Formula	Symmetry	System	Theory	Remark	Result
(-111) facet of monoclinic HfO<sub>2</sub> bearing 2.3 terminal and 2.3 bridging hydroxyl (OH) groups per square nanometer	-	reaction aniline → NHPh* + H* (by N-H scission), 1.31 nm² of surface per supercell	ωB97M-V//r²SCAN+rVV10	not checked against measurements; the reference surface relaxed to a lower form; the surface rearranged as it relaxed	reaction energy from the separated reactants to the adsorbed products, with the surface annealed -0.96 eV
amorphous InGaZnO4 (cooled at 3 K/ps)	-	O atom (bonded to 2 Ga and 2 Zn; 3.37 Å from the defect) at interstitial H (charge -1; as a hydroxyl; nearest metals Ga at 2.2 Å, In at 2.5 Å, Zn at 2.6 Å, Ga at 2.7 Å and Ga at 2.8 Å)	HSE06 on r²SCAN geometries	such values missed their lab check; a learned potential made the glass; it may ionize in a larger cell; metals trap two of the electrons, and in HSE06 such forms are almost never as stable as charge +1; includes a lasting rearrangement of the glass	¹⁷O quadrupole coupling C_Q (eQV_zz/h) 4.52 MHz
the gas-phase reaction Ru(C2H5)Cp(CO) + SiF(OH)(OSiH3)2 → RuH(OSiF(OSiH3)2)(C2H5)Cp(CO)	-	second reactant: a molecular model of a silanol beside a fluoride; surface modeled: silica	ωB97X-D3(BJ)	-	Hirshfeld atomic charge on ruthenium in reactant 1 0.29 e; length of the reacting H–O bond in the second reactant 0.96 Å; Mayer bond index for the H-O bond that reacts in the second reactant 0.93
I41/amd TiO<sub>2</sub> (anatase) as a freestanding (101) slab 4 cation layers thick	-	under +2% biaxial strain, clean surfaces	r²SCAN on r²SCAN+rVV10 geometries	not checked against measurements	γ<sub>surf</sub> (mean of both faces, relative to the equally strained crystal) 0.71 J m-2; magnitude of the vacuum-level step across the film 0.00 eV
H transfer from adsorbed CpH to the Hf/N-terminated HfN(100) surface to form adsorbed Cp	-	-	rev-vdW-DF2	not checked against measurements; the program warned about an electronic state	reaction energy with each species adsorbed separately -0.61 eV
monoclinic YAl<sub>3</sub>N<sub>4</sub>	Cm	Mg-on-Y substitution (Mg<sub>Y</sub>), alloy with an ordered atomic arrangement	r2SCAN meta-GGA	-	number of singly occupied orbitals in the +1 charge state 0.0; number of singly occupied orbitals in the 0 charge state 1; number of singly occupied orbitals in the -1 charge state 0.0; local magnetic moment on the Mg atom in charge state 0, within its PAW sphere 0.00 μB
NiSi	Pnma	Mo on Si's site, rich limits set by the pure elements or spontaneous vacancies, ignoring other compounds	r2SCAN meta-GGA	not checked against measurements	defect formation energy of dissolved Mo, Ni-rich chemical potentials, bulk Mo reference 1.95 eV; defect formation energy of dissolved Mo, Si-rich chemical potentials, bulk Mo reference 2.89 eV
bare (100)-oriented TiN surface	-	ordered monolayer of the amine C6H7N (R-NH2 → RNH2*, R = phenyl), areal density 4.48 nm⁻², 2-molecule supercell	rev-vdW-DF2	this kind of calculation missed its lab check	molecular layer thickness, taken as the vertical distance from the uncoated surface's top atom to the layer's top atom, H not counted 5.7 Å